{"compound": "LaBi₂Sn₃O₆Br₃", "space_group": "Cm, No. 8", "method": "hybrid DFT (HSE06)", "volume per atom [A^3/atom]": 20.2}